Calculated properties

crystal; symmetry; case; method; result; measured
FeBi2SnO6; P21/c; (010) surface, 9.0 Å film; r2SCAN+rVV10; magnetic moment 0.40 μB per atom; -
rhombohedral N₄Zr₃; R-3m; -; hybrid DFT (HSE06); "calculated largest gap near E_F 1.935 eV; calculated energy separation between the highest filled and lowest empty states 1.935 eV"; N4Zr3 (phase not stated): band gap = 2.2 eV (approximate value)
tetragonal BaIn₂Te₄(100) surface; I422; 8.5 Å slab; DFT (PBEsol); ionization potential 5.49 eV; -
CaRhSi; P4/nmm; -; r2SCAN+rVV10; density of states within about 0.4 eV of the Fermi energy 0.478 states/eV per atom; -